crystal	space group	case	theory	remark	density of states N(E) averaged over approximately E_F ± 0.4 eV [states/eV per atom]
Sc3RhZn8	Cm, No. 8	neutral v_Sc (next to 3 Rh, 1 Sc and 12 Zn), simulation box of 36 atoms	LDA	-	0.564
Ta3Nb2TiC6	P-1, No. 2	neutral v_C (next to 2 Nb, 3 Ta and 1 Ti), simulation box of 24 atoms	PBEsol	-	0.327
MgPtAl5	P4/mmm	-	PBEsol	-	0.341
Nb3VRu4	P4/mmm, No. 123	-	HSEsol	-	0.661
HfNb2N3	P-6m2	H substituting for N (site 1 of 3), 1 in 24	r2SCAN+D3(BJ)-ATM	-	0.292
Nb2W2S7Te	P1, No. 1	-	r2SCAN+SOC	-	0.449
Ag5In	R3m	Zn substituting for In, 1 in 4	r2SCAN+rVV10+SOC	doubtful	0.265
MgYCu	Pbcm, No. 57	-	r2SCAN	-	0.636
Ti3Mo2Ni	P4/mmm, No. 123	neutral v_Ni, simulation box of 24 atoms	HSE06	-	0.940
La2Cu6P3	P31m	-	PBEsol	-	0.411
Co3Si	P63/mmc, No. 194	Li_Co, 1 out of 18	HSE06	-	0.373
NiAg2Cu5	Pmmm, No. 47	Pt_Cu (next to 2 Ag and 10 Cu), 1 out of 20	LDA	-	0.444